First-principles data

Within r2SCAN+rVV10, the (100) surface of SnP2N4 (Cmm2) is found to have a surface formation energy of 1.51 J/m^2.

Within r2SCAN, LiCu2SbO4(001) (C2/c) is found to have a surface formation energy of 0.77 J/m^2.

KHg4Ga5Se6S6(1-10) (P1) was studied in r2SCAN, where its surface formation energy equals 0.35 J/m^2.

Cu2BeSnTe4(101) (I-4) was studied in r2SCAN+rVV10, where its surface formation energy equals 0.55 J/m^2.

Within r2SCAN, Ta26C27(10-11) (R-3m) is found to have a surface formation energy of 2.34 J/m^2.

The (2-11) surface of PbHg6Cd11Se6S12 (P1) was studied in r2SCAN+rVV10, where its surface formation energy equals 0.39 J/m^2.

Within r2SCAN+rVV10, RbKPbSnBr2Cl4(10-1) (P-1) is found to have a surface formation energy of 0.26 J/m^2.

Within r2SCAN, Hf3Pt3GaSn2(001) (Imm2) is found to have a surface formation energy of 1.78 J/m^2.

Within LDA, the (311) surface of La7Hf (Fm-3m) is found to have a surface formation energy of 1.01 J/m^2.

Sc2HfTaOs4(12-38) (R-3m) was studied in r2SCAN, where its surface formation energy equals 3.04 J/m^2.

The (10-12) surface of SrCa2P2 (P-3m1) was studied in r2SCAN, where its surface formation energy equals 0.69 J/m^2.

Within r2SCAN, the (100) surface of Li2NiMn3O8 (P4332) (another cut) is found to have a surface formation energy of 1.35 J/m^2.

SrNiIn4(010) (Cmcm) (no spin) was studied in r2SCAN, where its surface formation energy equals 0.78 J/m^2.

SrPb2S3(001) (C2/m) was studied in r2SCAN+rVV10, where its surface formation energy equals 0.51 J/m^2.

MgSnTaS6(0001) (P312) was studied in r2SCAN, where its surface formation energy equals 0.03 J/m^2.

Within r2SCAN+rVV10, LiAl5Sb4Te2(001) (C2) is found to have a surface formation energy of 0.72 J/m^2.

Li4YbMg4(301) (I4/mmm) was studied in r2SCAN, where its surface formation energy equals 0.65 J/m^2.

Within r2SCAN, ordered Ge0.25Si0.75(10-10) (R-3m) is found to have a surface formation energy of 1.51 J/m^2.

GaTe(130) (Cmc21) was studied in r2SCAN+D4, where its surface formation energy equals 0.56 J/m^2.

Within r2SCAN+rVV10, TbYB4(20-21) (P6/mmm) is found to have a surface formation energy of 2.41 J/m^2.

Within r2SCAN, ZnBeSnSiN4(010) (Pc) is found to have a surface formation energy of 1.79 J/m^2.

Within r2SCAN, ordered ZnI1.5Br0.5(130) (Cmc21) is found to have a surface formation energy of 0.12 J/m^2.

Within r2SCAN+rVV10, the (001) surface of Be2SiC2 (P42/nmc) is found to have a surface formation energy of 1.98 J/m^2.

TiAuAl(10-13) (P63/mmc) was studied in r2SCAN, where its surface formation energy equals 1.57 J/m^2.